DFT results

[LAK] YB6 in Pm-3m: lattice constant a = 4.101 Å; vs measured: a = 4.103 Å (CaB6 type, polycrystal, prepared from elements)
[RPBE] pyrite cobalt disulfide: lattice constant a = 5.565 Å; vs measured: a = 5.53 Å (cP12)